First-principles data

Task: estimate the r2SCAN result for Ba₂SrPbTe₂S₂ (space group No. 10) (remark: doubtful: the cell and its end members may not have kept one structure).
Answer: ΔE_mix vs. P2/m Ba₂SrPbTe₄ and P2/m Ba₂SrPbS₄ 79.74 meV atom⁻¹